Within r2SCAN+rVV10, the rhodium(111)/monolayer bismuth telluride contact (remark: the sheet didn't stay whole) is found to have an energy per unit area to separate the interface into unrelaxed slabs of 1.80 J/m^2, an interlayer distance of 2.22 Å, a WF of the contact of 5.26 eV and an E_vac(with sheet) − E_vac(without sheet) of -0.703 eV.
Within r2SCAN+rVV10, the ruthenium(11-20)/monolayer platinum diselenide contact (remark: the sheet didn't stay whole) is found to have an energy per unit area to separate the interface into unrelaxed slabs of 4.38 J/m^2, an interlayer distance of 1.54 Å, a WF of the contact of 4.45 eV and an E_vac(with sheet) − E_vac(without sheet) of 0.697 eV.